{"compound": "bare m-ZrO2(-111) surface", "system": "surface Zr atom (bonded to 5 O, and to O of the adsorbate; 1.0 Å below the adsorbate-free surface's top heavy atom) beside reacted tBuOH (split into C4H9O (on Zr) and H (on O)), 0.75 nm⁻² coverage", "method": "PBEsol ΔSCF on r2SCAN+rVV10 geometries", "remark": "its lab check passed, but had no case like this; other products may be lower; less sure for a transition metal in a compound", "binding energy offset of the zirconium 3d5/2 photoemission peak from the substrate's own peak [eV]": -0.14}
{"compound": "α-cristobalite SiO2(101) with 4.9 single silanols per nm²", "system": "Zr atom (in C13H17O4Zr; bonded to O and 6 C, and to O of the surface) of the adsorbed product of the step O-Zr(MeCp)2(OMe)* + O3 → O-Zr(MeCp)(OMe)(MeCpO3)* (earlier: Zr(MeCp)2Me(OMe) binds at O-H and loses Me as CH4), coverage 0.61 per nm²", "method": "HSE06 ΔSCF on r2SCAN+rVV10 geometries", "remark": "not checked against measurements; the product may have lower forms; less sure for a transition metal in a compound", "core-level Zr 3d5/2 binding-energy shift (relative to Zr bonded to O and 11 C in gaseous Zr(MeCp)2Me(OMe)) [eV]": 1.49}